Simulation summary

## w-AlN, phosphorus incorporated on the aluminum sublattice (P_Al), charge +2, atom: Al with 4 N at 1.86 to 2.01 Å, 3.1 Å from the defect
HSE06 ΔSCF on r2SCAN geometries results
remark: such values missed their lab check, which had only other elements
core-level Al 2p binding-energy shift (relative to the perfect crystal): 1.25 eV

## a-SiO2 (4.1 OH/nm²), (benzene)(1,3-cyclohexadiene)ruthenium adsorbed on a full inhibitor layer of (dimethylamino)trimethylsilane (bound by SiMe3(NMe2) + H* → SiC3H9* + C2H7N; 2.8 per nm²), 1.45 nm² cell
transition-state theory on rev-vdW-DF2//r2SCAN+rVV10 results
remark: not checked against measurements; one patch of a glass that a learned potential made; the slab has a lower form; with estimated vibrations
log10 of the rate constant of molecular desorption in s⁻¹ (150 °C): 12.7

## the gas-phase dissociative electron attachment e⁻ + HCOCl → ClCO⁻ (as loosely held pieces) + H
ωB97M-V//ωB97X-D3(BJ) results
remark: not checked against measurements
thermochemical threshold energy at 0 K: 0.42 eV

## amorphous Ga-Zn oxide (Ga:Zn = 1:1), Zn atom (neighbours O at 1.91, 1.96, 1.99 and 2.17 Å; nearest metal Ga at 2.85 Å; 4.55 Å from the defect) at an O vacancy (charge +1; the missing O was bonded to 2 Ga and 1 Zn; nearest metals Ga at 1.8 Å, Zn at 2.5 Å, Ga at 2.7 Å, Zn at 3.6 Å and Ga at 3.7 Å)
DFT-r2SCAN results
remark: a learned potential made the glass; this form is never the stable one in HSE06
net s spin on the atom (in its PAW sphere): 0.003 electrons
net p spin on the atom (in its PAW sphere): 0.002 electrons
net d spin on the atom (in its PAW sphere): 0.000 electrons

## (0001) face of beta-Si3N4 carrying 6.0 NH2 and 6.0 NH groups per square nanometer, etch step (*N)2(*NH)SiF + H2O(g) → (*N)2SiF(OH)···*NH2 (H2O adding across the Si-N back bond (to *NH); biaxially strained by -4%), 1.38 nm² cell
HSE06-D3(BJ)//r2SCAN+rVV10 with a ωB97M-V cluster correction results
remark: not checked against measurements
adsorption energy before reaction (negative if bound): -0.43 eV
reaction energy (from the separated reactants to the product): 0.75 eV

## H-capped silicon (100)-(2×1) surface, one H on each atom of the dimers, reaction SiMe3(NMe2) → SiMe3* + NMe2* (opening one of the surface's Si-Si bonds; SiMe3(NMe2) = (dimethylamino)trimethylsilane), 1.18 nm² cell, gas at 10 Pa
transition-state theory on r2SCAN+rVV10 results
remark: this method missed its lab check on sticking probabilities; with estimated vibrations
log10 of the prefactor of the reaction from the adsorbed state in s⁻¹ (250 °C): 11.1
log10 of the rate constant of the reaction from the adsorbed state in s⁻¹ (250 °C): -9.9

## hydroxylated monoclinic ZrO2(-111), with 4.5 bridging OH per nm², after replacing 1.5 OH per nm² by Br, 1.33 nm² cell
RPBE//r2SCAN+rVV10 results
shift of the vacuum level from the unmodified surface (against the potential deep in the slab): 0.73 eV

## InGaZnO4 (amorphous, quench rate = 3 K/ps), O atom (bonded to 2 Ga and 1 Zn; 3.02 Å from the defect) at an O vacancy holding one H (charge -1; as H on metal; the missing O was bonded to 1 Ga and 3 Zn; nearest metals Zn at 2.0 Å, Ga at 2.0 Å, In at 2.1 Å, Zn at 2.8 Å and Ga at 2.9 Å)
DFT-r2SCAN results
remark: not checked against measurements; a learned potential made the glass; metals trap two of the electrons, and in HSE06 such forms are almost never as stable as charge +1; without the cell's charged background, about 0.2 eV higher per unit of positive charge; with the core hole its sign may differ
initial-state O 1s binding-energy shift (relative to its element's mean in the defect-free film): 0.52 eV
initial-state O 1s binding-energy shift (relative to the same atom without the defect): 0.03 eV

## TiO2:B,F (rutile, 1 B_Ti + 1 F_O in 8 f.u.), lowest arrangement found, stress-free, space group P1, the ideal rutile cell's axes a ≤ b
DFT (LDA) results
remark: not checked against measurements; undoped rutile TiO2 comes out much too soft; includes local shifts around the defects
mean polar displacement of Ti along a: 0.014 Å
mean polar displacement of Ti along b: 0.022 Å
mean polar displacement of Ti along c: 0.058 Å

## V3PN (Cmcm), (011) top surface, current in that plane and perpendicular to [100], single crystal with fully diffuse surfaces
r2SCAN + a Boltzmann size-effect model results
remark: not checked against measurements; its bulk resistivity comes from a calculation that missed its lab check; the mean free path is too short for Boltzmann transport to be reliable
square-wire resistivity at 295 K (5 nm wide): 111 μΩ cm
square-wire resistivity at 295 K (10 nm wide): 93.8 μΩ cm
square-wire resistivity at 295 K (20 nm wide): 85.8 μΩ cm

## gas-phase dissociative ionization e⁻ + SiH2(OtBu) → SiH(OtBu) + H⁺ + 2 e⁻
CCSD(T)//ωB97X-D3(BJ) results
remark: not checked against measurements
thermochemical threshold energy at 0 K: 15.91 eV

## a single Cu adatom at a close-packed step of W(110)
transition-state theory on RPBE with r2SCAN+rVV10's prefactor results
remark: the same calculation in r2SCAN+rVV10 missed its lab check on barriers
rate per path of hopping along the step's foot (25 °C): 1.5e+07 s⁻¹
rate per path of hopping along the step's foot (100 °C): 1.7e+08 s⁻¹
rate per path of hopping along the step's foot (250 °C): 2.8e+09 s⁻¹
rate per path of hopping along the step's foot (400 °C): 1.3e+10 s⁻¹

## 2L WS2 (R-type, AbA BcB → AbA CaC sliding), at +2% biaxial strain, sites lettered from the bottom, anions in capitals
DFT (LDA) results
remark: not checked against measurements
energy of a shear domain wall (Frenkel-Kontorova model): 1.064 eV/nm
energy of a tensile domain wall (Frenkel-Kontorova model): 1.692 eV/nm
width of a tensile domain wall (Frenkel-Kontorova model): 5.80 nm

## C in place of one Si atom 0.6 Å below the Ni-terminated δ-Ni2Si(100) surface, axes b < a < c
RPBE on rescaled rev-vdW-DF2 geometries results
remark: the same calculation in rev-vdW-DF2 missed its lab check on pure metals; the clean slab may be magnetic
substitution energy (C taken from gaseous CH4 minus 2 H2, Si returned to solid Si): 3.98 eV

## Si on Hf's site in a stack of monoclinic HfO2(001) between Ti3AlC(001) electrodes, 2.9 Å from the electrode's outer plane at interface 1, at a site bonded to 6 O, 7.5×10¹³ per cm²
DFT-r2SCAN results
remark: one site in one model; far spins add noise; not checked against measurements
formation energy at the electrode's Fermi level (against Si and hcp Hf): 2.93 eV

## an isolated pair of neutral Cr and Ga atoms, lowest electronic state found, relative to the separate atoms
scalar-relativistic CCSD(T) results
remark: not checked against measurements; less sure, as one determinant describes the pair poorly
interaction energy (1.2 Å apart): 39.97 eV

## gas-phase dissociative ionization e⁻ + Si(NH2)(NMe2)3 → Si(NMe2)3⁺ + NH2 + 2 e⁻
ωB97M-V//ωB97X-D3(BJ) results
remark: not checked against measurements
thermochemical threshold energy at 0 K: 9.61 eV

## bare Ru(0001) surface, reaction SiMe2(tBu)(NMe2) → C8H20NSi* + H* (by C-H scission; SiMe2(tBu)(NMe2) = (tert-butyl)(dimethylamino)dimethylsilane), 1.01 nm² cell, gas at 10 Pa
transition-state theory on optB88-vdW//r2SCAN+rVV10 results
remark: r2SCAN+rVV10 missed its lab check on sticking probabilities; assumes that the H is carried off
log10 of the net rate per site in s⁻¹, ignoring competing reactions (150 °C): 4.2
log10 of the net rate per site in s⁻¹, ignoring competing reactions (250 °C): 3.1
log10 of the net rate per site in s⁻¹, ignoring competing reactions (350 °C): 2.2
log10 of the net rate per site in s⁻¹, ignoring competing reactions (450 °C): 1.5

## pristine Mo(110), F atom (bonded to 3 Mo of the surface; one of 2 alike) of reacted MoF6 (split into F4Mo (on Mo) and 2 × F (on Mo)), coverage 0.89 per nm²
RPBE ΔSCF on r2SCAN+rVV10 geometries results
remark: its lab check passed, but had no case like this; other products may be lower
core-level F 1s binding energy (from the Fermi level, calibrated to one measured line): 684.60 eV

## 4-layer stack of InSe in AbbA BccB AbbA BaaB stacking, sites lettered from the bottom, anions in capitals
HSE06-D3(BJ) on r2SCAN+rVV10 geometries results
remark: not checked against measurements
electrostatic potential step (vacuum above minus below): -0.9 mV
out-of-plane 2D polarization (positive upward): -0.008 pC/m

## reaction 11 Al(C2H5)3(g) + 2 Ta(CH3)3Cl2(g) → Ta2Al(s) + 6 Al(C2H5)2(CH3)(g) + 4 Al(C2H5)2Cl(g) + 13/2 C2H4(g) + 13/2 C2H6(g)
ωB97M-V with measured sublimation enthalpies and rev-vdW-DF2's formation energy of the solid results
remark: this method missed its lab check
reaction enthalpy at 298 K: -3.35 eV

## pair of neutral B and Si atoms in vacuum, lowest electronic state found, spin-unrestricted
scalar-relativistic r2SCAN results
expectation value of S² (1.3 Å apart): 1.05
expectation value of S² (1.4 Å apart): 1.09
expectation value of S² (1.5 Å apart): 3.76
expectation value of S² (1.6 Å apart): 3.76

## adlayer of Me-amd on Si-terminated CoSi2(111), 1.12 nm² cell, Me-amd: N,N'-dimethylacetamidinate
rev-vdW-DF2 results
work function (3.6 per nm²): 2.02 eV
mean Bader charge per adsorbate (3.6 per nm²): -0.80 e

## the reaction CH3N(CH2)CHCHNCH3* → CH3N(CH)CHCHNCH3* + H* on Co/Si-terminated CoSi(100)
harmonic transition-state theory on rev-vdW-DF2 results
remark: this method missed its lab check on barriers
log10 of the forward rate constant in s⁻¹ (200 °C): 8.6
log10 of the forward rate constant in s⁻¹ (300 °C): 9.5
log10 of the forward rate constant in s⁻¹ (400 °C): 10.2
log10 of the backward rate constant in s⁻¹ (300 °C, per site at unit coverages): 9.5